Task: estimate the r2SCAN+rVV10 result for triclinic AsPS4 (P-1, triclinic).
Answer: electron density-of-states effective mass 4.0 mₑ, effective density of states in the conduction band at room temperature 2e+20 per cm³, energy separation to the next conduction band 0.00 eV, mh* 5.4 mₑ, valence band DOS mass 6.1 mₑ and effective density of states for holes at room temperature 3.8e+20 per cm³

Q: What does r2SCAN+rVV10 give for RbLiInBr3 (P21/m)?
A: The electron density-of-states effective mass is 1.4 mₑ, the effective density of states in the conduction band at room temperature is 4.3e+19 per cm³, the energy separation to the next conduction band is 0.55 eV, the mh* is 9.4 mₑ, the valence band DOS mass is 9.7 mₑ and the effective density of states for holes at room temperature is 7.6e+20 per cm³.

Q: What does r²SCAN give for orthorhombic Cm2(CN2)NCl (Cmmm, orthorhombic)?
A: The electron density-of-states effective mass is 1.1 mₑ, the effective density of states in the conduction band at room temperature is 2.9e+19 per cm³, the energy distance to the next-lowest conduction band with the same spin orientation is 0.38 eV, the mh* is 1.9 mₑ, the valence band DOS mass is 3.1 mₑ and the effective density of states for holes at room temperature is 1.4e+20 per cm³.

Q: What does r2SCAN+U give for monoclinic Cs2NaCrO4 (P2_1, monoclinic)?
A: The electron density-of-states effective mass is 9.4 mₑ, the effective density of states in the conduction band at room temperature is 7.2e+20 per cm³, the energy distance to the next-lowest conduction band with the same spin orientation is 0.00 eV, the separation between Ec↑ and Ec↓ is 0.82 eV, the mh* is 16 mₑ and the valence band DOS mass is 7.7 mₑ.

Q: What does r2SCAN+U give for monoclinic LiMnPaO5 (C2/c, monoclinic)?
A: The electron density-of-states effective mass is 3.4 mₑ, the effective density of states in the conduction band at room temperature is 1.6e+20 per cm³, the energy distance to the next-lowest conduction band with the same spin orientation is 0.39 eV, the separation between Ec↑ and Ec↓ is 0.59 eV, the mh* is 2.7 mₑ and the valence band DOS mass is 1.9 mₑ.

Task: estimate the r2SCAN+rVV10 result for monoclinic Cs3ErY2S6 (C2/m, monoclinic).
Answer: electron density-of-states effective mass 1.2 mₑ, effective density of states in the conduction band at room temperature 3.2e+19 per cm³, energy separation to the next conduction band 0.58 eV, mh* 1.0 mₑ, valence band DOS mass 1.9 mₑ and effective density of states for holes at room temperature 6.8e+19 per cm³

Task: estimate the r2SCAN+rVV10 result for C12H12O4 (C2/m).
Answer: electron density-of-states effective mass 6.7 mₑ, effective density of states in the conduction band at room temperature 4.4e+20 per cm³, energy separation to the next conduction band 0.32 eV, mh* 9.6 mₑ, valence band DOS mass 11 mₑ and effective density of states for holes at room temperature 9.7e+20 per cm³

Task: estimate the r2SCAN+rVV10 result for Fr2NaScBr6 (Fm-3m).
Answer: electron density-of-states effective mass 9.8 mₑ, effective density of states in the conduction band at room temperature 7.7e+20 per cm³, energy separation to the next conduction band 0.00 eV, mh* 1.8 mₑ, valence band DOS mass 7.1 mₑ and effective density of states for holes at room temperature 4.7e+20 per cm³